At the PBEsol ΔSCF on r2SCAN+rVV10 geometries level, a Br atom (in AlBr2; bonded to Al; accepting an H bond from O; one of 2 alike) of the adsorbed product of the step O-H* + AlBr3 → O-AlBr2* + HBr on hydroxylated alpha-phase Al2O3 (0001) with 15.3 × 10¹⁴ bridging OH groups per cm² (surface coverage 0.73 nm⁻²) (remark: its lab check passed, but had no case like this; the product may have lower forms) shows a Br 3d5/2 core ionization energy (relative to the vacuum level of the surface with no adsorbate, calibrated using one experimental peak) of 72.64 eV.
At the RPBE ΔSCF on r2SCAN+rVV10 geometries level, a Br atom (bonded to 3 Ru of the surface) of reacted TiBr4 (split into Br3Ti (on O and Ru) and Br (on Ru)) on Ru(0001)-p(2×2)-O (θ = 1/4, hcp sites) (surface coverage 0.99 nm⁻²) (remark: its lab check passed, but had no case like this; other products may be lower) shows a Br 3d5/2 core-level binding energy relative to EF (calibrated against one experimental peak) of 69.25 eV.
At the RPBE ΔSCF on r2SCAN+rVV10 geometries level, a Br atom (bonded to 3 Mo of the surface; one of 3 alike) of reacted SiBr4 (split into BrSi (on Mo) and 3 × Br (on Mo)) on uncovered (110) face of molybdenum (surface coverage 0.89 nm⁻²) (remark: its lab check passed, but had no case like this; other products may be lower) shows a Br 3d5/2 core-level binding energy relative to EF (calibrated against one experimental peak) of 69.72 eV.
According to PBEsol ΔSCF on r2SCAN+rVV10 geometries, a Br atom (bonded to 2 Ga of the surface) of reacted HBr (split into Br (on Ga) and H (on O)) on adsorbate-free β-Ga2O3(010) (surface coverage 0.73 nm⁻²) (remark: its lab check passed, but had no case like this; the surface is metastable, as it has a lower form; other products may be lower) has a Br 3d5/2 core ionization energy (relative to the vacuum level of the surface with no adsorbate, calibrated using one experimental peak) of 75.73 eV.
According to HSE06 ΔSCF, an added Br atom (bonded to 1 Si at 2.20 Å; 2.7 Å into the amorphous SiO2 from the interface) at a Si dangling bond (backed by three O) with added Br (charge 0; 2.9 Å into the amorphous SiO2 from the interface) in a stack of SiO2 on Si(001) (remark: atoms' shifts narrowly missed their lab check; one small model of the interface) has a Br 3d5/2 BE (vs. Si VBM, calibrated to one measured peak) of 69.79 eV.
At the PBEsol ΔSCF on r2SCAN+rVV10 geometries level, a Br atom (in Br2HHfO; bonded to Hf) of the adsorbed product of the step O-HfBr3* + H2O → O-HfBr2(OH)* + HBr (earlier: HfBr4 binds at O-H and loses Br as HBr) on hydroxylated m-HfO2(-111) with terminal and bridging OH coverages of 2.3 and 2.3 nm⁻² (surface coverage 0.76 nm⁻²) (remark: its lab check passed, but had no case like this; the product may have lower forms) shows a Br 3d5/2 core ionization energy (relative to the vacuum level of the surface with no adsorbate, calibrated using one experimental peak) of 74.07 eV.